| crystal | system | functional | nearest-neighbour N_ads–Ru_surf distance [Å] | r(N–H) within the adsorbate [Å] |
|---|---|---|---|---|
| NH3 adsorbed on Ru(0001) precovered with 9.8 CO per nm² | 1.02 nm² cell | rev-vdW-DF2 | 2.21 | 1.03 |